| Compound | Space group | Case | Theory | net magnetic moment μ [μB per atom] | lab value |
|---|---|---|---|---|---|
| VRh2O6 | P42/mnm | - | PBE+U | 0.00 | - |
| FeB | Pnma | +1% biaxial strain in the (010) plane | PBEsol | 0.57 | unstrained FeB (Pnma): saturation moment per atom 0.56 μB (extrapolated to 0 K) |
| rhombohedral Al$_3$Co$_4$Si | R3, #146 | biaxial ε$_∥$ = -0.8%, (0001) plane | PBEsol | 0.00 | - |
| trigonal SnEuN$_2$ | P3m1, #156 | - | PBEsol | 1.65 | - |